Within DD-PBE0 on HSE06 geometries, Sr on Hf's site next to Ta on Hf's site in HfZrO4 in Pc (polar orthorhombic phase, Hf and Zr in alternate (001) planes, charge 0, spin 1/2, about C1 symmetry, nucleus: Ta with 7 O at 1.85 to 2.28 Å, part of the defect, 3.74 Å from the atom with the most spin) (remark: transition-metal guests' couplings missed their lab check; this charge is never the stable one; the isotropic part lacks core polarization) is found to have a ¹⁸¹Ta anisotropic hyperfine parameter b (A∥ = a + 2b) of 0.12 MHz. The (La_Hf–Ta_Hf) defect complex in hafnium oxide in Pca21, no. 29 (charge -1, spin 1/2, about C1 symmetry, nucleus: Ta with 7 O at 1.94 to 2.26 Å, part of the defect and with the most spin) was studied in PBEsol on HSE06 geometries (remark: transition-metal guests' couplings missed their lab check; the electron may be partly the host's own; the orbital term is left out, and may be large; the isotropic part lacks core polarization), where its ¹⁸¹Ta anisotropic hyperfine parameter b (A∥ = a + 2b) equals 67.9 MHz.